InSnSeI in #156 by r2SCAN+rVV10 => density of states at the Fermi energy including spin-orbit interaction 0.03 per eV per atom
Cu4Au3Zn4 in #71 by r²SCAN => density of states at the Fermi energy including spin-orbit interaction 0.25 per eV per atom
Ca5AuGa4 in P4/mmm by r²SCAN => density of states at the Fermi energy including spin-orbit interaction 0.44 per eV per atom
Ta7Nb5 in Immm by r²SCAN => density of states at the Fermi energy including spin-orbit interaction 1.29 per eV per atom, cohesive energy with SOC 7.03 eV per atom
SrNiHfS3 in #11 by r²SCAN => density of states at the Fermi energy including spin-orbit interaction 0.14 per eV per atom
Pt9ZnIn2 in #123 by r²SCAN => density of states at the Fermi energy including spin-orbit interaction 0.77 per eV per atom
Sr2Pd3GeSb4 in #115 by r²SCAN => density of states at the Fermi energy including spin-orbit interaction 0.34 per eV per atom
Zr5Zn2Sb in #140 by r²SCAN => density of states at the Fermi energy including spin-orbit interaction 0.69 per eV per atom
Ca3Pd2Sb2 in Pbcm by r²SCAN => density of states at the Fermi energy including spin-orbit interaction 0.19 per eV per atom
Co4Pt in I4/m by r²SCAN => density of states at the Fermi energy including spin-orbit interaction 0.93 per eV per atom, cohesive energy with SOC 4.77 eV per atom
Sr2TiPt4Sn3 in #115 by r²SCAN => density of states at the Fermi energy including spin-orbit interaction 0.47 per eV per atom
Ba2SrRe2O9 in #166 by r²SCAN => density of states at the Fermi energy including spin-orbit interaction 0.28 per eV per atom
Sr2Au6GeSi in Pmmn by r²SCAN => density of states at the Fermi energy including spin-orbit interaction 0.37 per eV per atom
In5I6 in #12 by r2SCAN+rVV10 => density of states at the Fermi energy including spin-orbit interaction 0.34 per eV per atom
Ca2MgPt4Al3 in #115 by r²SCAN => density of states at the Fermi energy including spin-orbit interaction 0.37 per eV per atom, cohesive energy with SOC 4.74 eV per atom
Mg3PtCu2 in #164 by r²SCAN => density of states at the Fermi energy including spin-orbit interaction 0.32 per eV per atom, cohesive energy with SOC 3.37 eV per atom
PtAg2Zn6 in #15 by r²SCAN => density of states at the Fermi energy including spin-orbit interaction 0.24 per eV per atom
Sr3Pt2Ga9 in #71 by r²SCAN => density of states at the Fermi energy including spin-orbit interaction 0.33 per eV per atom
LaV2Ir2 in I4/mmm by r²SCAN => density of states at the Fermi energy including spin-orbit interaction 0.62 per eV per atom, cohesive energy with SOC 5.78 eV per atom
AuCu3-type GdSn3 by r²SCAN => density of states at the Fermi energy including spin-orbit interaction 0.60 per eV per atom
Pt9AgZn2 in #123 by r²SCAN => density of states at the Fermi energy including spin-orbit interaction 0.79 per eV per atom
Y2Ir2ZnAl in Ibam by r²SCAN => density of states at the Fermi energy including spin-orbit interaction 0.57 per eV per atom, cohesive energy with SOC 5.16 eV per atom
YTaPt6 in #123 by r²SCAN => density of states at the Fermi energy including spin-orbit interaction 0.12 per eV per atom, cohesive energy with SOC 6.20 eV per atom
La2Pt4AuSn3 in #115 by r²SCAN => density of states at the Fermi energy including spin-orbit interaction 0.50 per eV per atom